Computed values

| Compound | Space group | Method | Isotropic Eliashberg Tc [K] |
|---|---|---|---|
| Zr2TiTaP2 | Immm | isotropic Eliashberg theory in PBEsol | 0.0 |
| Cu2In | Fd-3m, cubic | isotropic Eliashberg theory in r²SCAN | 0.0 |
| Li3Sc3Ge2As | P-62m, hexagonal | isotropic Eliashberg theory in PBEsol | 5.3 |
| Zr4PdP | P4/mcc, tetragonal | isotropic Eliashberg theory in PBEsol | 1.3 |